{"compound": "Sn2Ge3S2Te3(010) slab", "space_group": "Cm", "system": "slab thickness = 4.1 Å", "method": "HSE06@PBE", "VBM depth below vacuum [eV]": 4.97}